DFT results

Sb2OTe2 [C2/m] by r2SCAN+rVV10 shifted to the HSE06 gap => computed onset above band gap 0.16 eV, onset of direct absorption at 10 per μm 1.79 eV, direct absorption at 589 nm 31 per μm, efficiency of an ideal solar cell 0.5 μm thick by direct absorption 9.0 %
NaCr3S5 [C2/m] by r2SCAN shifted to the HSE06 gap => computed onset above band gap 0.29 eV, onset of direct absorption at 10 per μm 2.59 eV, direct absorption at 589 nm 0.00 per μm, efficiency of an ideal solar cell 0.5 μm thick by direct absorption 12.9 %
TlAgI2 [I4/mcm] by r2SCAN+rVV10 shifted to the HSE06 gap => computed onset above band gap 0.73 eV, onset of direct absorption at 10 per μm 3.45 eV, direct absorption at 589 nm 0.018 per μm, efficiency of an ideal solar cell 0.5 μm thick by direct absorption 8.4 %
RbBaAs3 [C2/m] by r2SCAN+rVV10 shifted to the HSE06 gap => computed onset above band gap 0.06 eV, onset of direct absorption at 10 per μm 2.40 eV, direct absorption at 589 nm 3.3 per μm, efficiency of an ideal solar cell 0.5 μm thick by direct absorption 29.0 %